1. SnInPtLi in F4̄3m: r2SCAN+rVV10 mass per unit volume 10.11 g/cm3, cohesive energy Ec 3.93 eV/atom, DOS(EF) 0.236 per eV per atom
2. Pd₅Ba in P6/mmm: BEEF-vdW mass per unit volume 9.04 g/cm3, DOS(EF) 1.03 per eV per atom; vs observed: density 9.66 g/cm³ (CaCu5 type, X-ray density, X-ray powder diffraction)
3. SrTl₂XeS₂ in P3m1: rev-vdW-DF2 mass per unit volume 5.50 g/cm3, E_hull (compound itself excluded from the hull) 12 meV per atom
4. InSI in P2₁/c: r2SCAN+rVV10 mass per unit volume 4.74 g/cm3, E_hull (compound itself excluded from the hull) 25 meV per atom, cohesive energy Ec 3.07 eV/atom; vs observed: InSI (tetragonal): density 4.11 g/cm³ (experimental density, not X-ray)
5. epsilon-ZrH₂ in I4/mmm: r²SCAN mass per unit volume 5.64 g/cm3, cohesive energy Ec 4.09 eV/atom, DOS(EF) 0.184 per eV per atom; vs observed: density 5.61 g/cm³ (298 K), cohesive energy 4.19 eV per atom
6. CuSr₂O₂I in Pmmn: r2SCAN+rVV10 mass per unit volume 4.41 g/cm3, E_hull (compound itself excluded from the hull) 79 meV per atom, cohesive energy Ec 4.65 eV/atom
7. Ir2Zn2B in Amm2: r²SCAN mass per unit volume 14.03 g/cm3, E_hull (compound itself excluded from the hull) 127 meV per atom, cohesive energy Ec 4.86 eV/atom, DOS(EF) 0.21 per eV per atom
8. AlIr₆Co in Fm3̄m: r²SCAN mass per unit volume 18.67 g/cm3, E_hull (compound itself excluded from the hull) 87 meV per atom, cohesive energy Ec 6.56 eV/atom
9. Ga₂₂Pt₄Rh₇Li₁₁ in C2/m: r²SCAN mass per unit volume 8.52 g/cm3, E_hull (compound itself excluded from the hull) 18 meV per atom, cohesive energy Ec 3.80 eV/atom, DOS(EF) 0.35 per eV per atom
10. Hg3MoO6 in R-3: r2SCAN+rVV10 mass per unit volume 9.48 g/cm3, E_hull (compound itself excluded from the hull) 248 meV per atom, cohesive energy Ec 3.43 eV/atom
11. Mn3GaAl5Ge in Cmcm: r²SCAN mass per unit volume 4.92 g/cm3, E_hull (compound itself excluded from the hull) 59 meV per atom, cohesive energy Ec 3.61 eV/atom, DOS(EF) 0.39 per eV per atom
12. AcS in P-6m2: r2SCAN+rVV10 mass per unit volume 7.36 g/cm3, E_hull (compound itself excluded from the hull) 187 meV per atom, cohesive energy Ec 5.60 eV/atom, DOS(EF) 0.24 per eV per atom
13. Al₁₂Co in I4/mmm: r²SCAN mass per unit volume 3.21 g/cm3, E_hull (compound itself excluded from the hull) 47 meV per atom, cohesive energy Ec 3.75 eV/atom, DOS(EF) 0.34 per eV per atom
14. CoTaTe2 in P3m1: r²SCAN mass per unit volume 8.34 g/cm3, E_hull (compound itself excluded from the hull) -81 meV per atom, cohesive energy Ec 4.71 eV/atom
15. Ni2Pt6Al in P-31m: GGA-PBE mass per unit volume 16.77 g/cm3, cohesive energy Ec 5.45 eV/atom, DOS(EF) 1.06 per eV per atom
16. PbGeF₆ in R3̄: r²SCAN mass per unit volume 6.50 g/cm3, cohesive energy Ec 4.18 eV/atom
17. Sn₂Pb₅Te₈ in P3̄m1: r²SCAN mass per unit volume 7.47 g/cm3, E_hull (compound itself excluded from the hull) 33 meV per atom, cohesive energy Ec 2.96 eV/atom, DOS(EF) 0.45 per eV per atom
18. ThBaSb in I4/mmm: r2SCAN+rVV10 mass per unit volume 7.49 g/cm3, cohesive energy Ec 4.69 eV/atom, DOS(EF) 0.766 per eV per atom
19. Pd₂RhNi₂ in I4mm: r²SCAN mass per unit volume 10.94 g/cm3, E_hull (compound itself excluded from the hull) 44 meV per atom, cohesive energy Ec 4.56 eV/atom, DOS(EF) 0.93 per eV per atom
20. wurtzite BeTe: r²SCAN mass per unit volume 5.01 g/cm3, E_hull (compound itself excluded from the hull) 6 meV per atom, cohesive energy Ec 3.49 eV/atom; vs observed: BeTe (F-43m): density 5.09 g/cm³, cohesive energy 661 kJ/mol (heats of formation)
21. TlAsSe₂ in P1: r²SCAN mass per unit volume 6.01 g/cm3, E_hull (compound itself excluded from the hull) 9 meV per atom, cohesive energy Ec 2.79 eV/atom
22. Th₂Ge in I4/mcm: r²SCAN mass per unit volume 10.62 g/cm3, E_hull (compound itself excluded from the hull) -12 meV per atom, cohesive energy Ec 5.89 eV/atom, DOS(EF) 0.60 per eV per atom
23. WAs₂ in C2/m: r²SCAN mass per unit volume 10.86 g/cm3, E_hull (compound itself excluded from the hull) 17 meV per atom, cohesive energy Ec 4.63 eV/atom, DOS(EF) 0.35 per eV per atom
24. BaLu11Ir12 in P4/mmm: r²SCAN mass per unit volume 15.84 g/cm3, E_hull (compound itself excluded from the hull) 55 meV per atom, cohesive energy Ec 6.54 eV/atom, DOS(EF) 0.35 per eV per atom
25. AuTh₂Si₃ in Imm2: r2SCAN+rVV10 mass per unit volume 9.74 g/cm3, cohesive energy Ec 6.00 eV/atom, DOS(EF) 0.32 per eV per atom
26. LaGeI in R3̄m: vdW-DF-cx mass per unit volume 5.88 g/cm3, E_hull (compound itself excluded from the hull) 13 meV per atom, DOS(EF) 0.41 per eV per atom
27. rock-salt SrO in Fm-3m: r2SCAN+rVV10 mass per unit volume 5.07 g/cm3, E_hull (compound itself excluded from the hull) -847 meV per atom, cohesive energy Ec 5.44 eV/atom; vs observed: density 5.1 g/cm³ (cubic, 298 K), cohesive energy 239.8 kcal/mol (atomization energy per formula unit)
28. Tl₈Si₃Te₃Se₇ in P1̄: r2SCAN+rVV10 mass per unit volume 6.73 g/cm3, E_hull (compound itself excluded from the hull) 47 meV per atom, cohesive energy Ec 3.26 eV/atom
29. ZrTl₂S₃ in P2₁/m: r2SCAN+rVV10 mass per unit volume 6.53 g/cm3, E_hull (compound itself excluded from the hull) -19 meV per atom, cohesive energy Ec 4.50 eV/atom
30. BSe in R3̄m: r2SCAN+rVV10 mass per unit volume 4.59 g/cm3, E_hull (compound itself excluded from the hull) 12 meV per atom, cohesive energy Ec 4.73 eV/atom
31. AlMgNaH₆ in R3: r²SCAN mass per unit volume 1.41 g/cm3, cohesive energy Ec 2.46 eV/atom
32. Ga₄Pt₃LiCs in P4/mmm: GGA-PBE mass per unit volume 8.37 g/cm3, E_hull (compound itself excluded from the hull) 70 meV per atom, cohesive energy Ec 3.76 eV/atom, DOS(EF) 0.37 per eV per atom